{"formula": "rutile SnO2", "sg": "P42/mnm", "case": "Os on Sn's site, charge +1, spin 3/2, about D2h symmetry, nucleus: O with 1 Os at 1.98 Å and 2 Sn at 2.12 Å, 1.98 Å from the atom with the most spin, mean of 2 alike", "xc": "r2SCAN on HSE06 geometries", "remark": "in a test radical the isotropic part was over 25% off the all-electron value", "a_iso(¹⁷O) [MHz]": -4.45, "¹⁷O dipolar hyperfine coupling T (A∥ = a_iso + 2T) [MHz]": -3.84}